## trigonal SrGe2Te3 (space group P-3m1, #164)
HSE12 results
Debye temperature Θ_D from the average sound velocity: 254.3 K

## tetragonal cesium thallium lithium bromide (CsTlLi2Br4) (space group I-42m, #121)
PBEsol results
Debye temperature Θ_D from the average sound velocity: 127.6 K